First-principles data

r2SCAN+SOC gives Al4GaY2Si (Amm2) a calculated E_gap of 0.00 eV.